{"compound": "K substituted at the Ta position in non-crystalline TaC", "system": "mean across local environments, one per site", "method": "r2SCAN meta-GGA", "remark": "a learned potential made the glass", "Bader charge on the K atom [e]": 0.62, "Bader atomic volume of K [Å3]": 13.7, "m_K [μB]": 0, "NN distance around K [Å]": 2.48}